Computed values

When Bi1 F1 O6 Ta2 (space group Imma) is calculated with HSE06, on r2SCAN's cells, the HSE06 gap pressure coefficient ∂E_g/∂p is 23.2 meV per GPa and the V(dE_g/dV) from HSE06 is -3.36 eV.